Simulation summary

OsRuTe4 [No. 10] by r²SCAN → density 9.59 g cm⁻³, E_hull (compound itself excluded from the hull) 0 meV atom⁻¹, E_coh per atom 4.18 eV atom⁻¹